## rhombohedral Mg$_{2}$Pb$_{2}$SnS$_{5}$ (R3m)
HSE06 results
lattice constant a: 3.966 Å
lattice constant c: 49.65 Å

## Mg14YSn (Amm2), neutral Mg vacancy (site 4 of 7), 32-atom cell, from the pure elements
LDA results
remark: doubtful: it includes the strain energy of another functional's geometry
formation energy: 1.01 eV

## orthorhombic Na$_{3}$Ca$_{2}$TaO$_{6}$ (Fddd), (001)-oriented surface, 4.9 Å film
optB88-vdW results
ionization energy: 3.60 eV

## orthorhombic NaTl$_{3}$Br$_{4}$ (Cmmm)
r2SCAN results
formation energy: -1.25 eV per atom

## orthorhombic Ti$_{5}$In (Amm2), (010)-oriented surface, 5.9 Å film
HSE06 results
remark: doubtful: the cells may differ in a second way, such as a distortion that only some of them made, so their differences needn't come from the stated change
work function: 3.92 eV

## Cs2NaCrF6 (Fm-3m), (110) surface, 6.1 Å film
r2SCAN+rVV10 results
magnetic moment: 0.30 μB per atom

## Ag2Al (P4/nmm), Cu substituting for Ag (next to 12 Ag), 1 in 16
HSE06 results
substitution energy: 0.28 eV

## tetragonal KAgC$_{2}$ (P4/mmm)
r2SCAN results
volume: 23.9 Å³ per atom

## Mo3Ru5 (P-6m2), (11-20) surface, 4.1 Å film
PBEsol results
work function: 4.27 eV

## hexagonal Au$_{2}$Sn$_{3}$ (P6$_{3}$/mmc), (0001)-oriented surface, 6.6 Å film
HSE06 results
density of states within about 0.2 eV of the Fermi level: 0.472 states/eV per atom

## hexagonal BaCuAs (P6$_{3}$/mmc), neutral F interstitial (F$_{\mathrm{i}}$), 24-atom cell, from the pure elements
r2SCAN results
formation energy: -3.97 eV

## RaI4 (P-1), (100) surface, 5.8 Å film
r2SCAN results
electron affinity: 4.26 eV

## orthorhombic Ni$_{3}$Pd$_{3}$AgBi (Amm2)
PBEsol results
magnetic moment: 0.11 μB per atom

## Na2BaSiSe4 (I-42m), (100) surface, 7.4 Å film
HSE06 results
computed smallest direct gap: 3.189 eV

## orthorhombic CuBiHfS$_{4}$ (Imma), substitutional Ta on the Hf site (Ta$_{\mathrm{Hf}}$), 1 in 4
r2SCAN results
computed gap between filled and empty levels: 0.000 eV

## Rb2PbSnGeSe4 (Cm)
r2SCAN results
energy of mixing from Rb2PbSn2Se4 and Rb2PbGe2Se4 in the C2/m structure: -3.529 meV/atom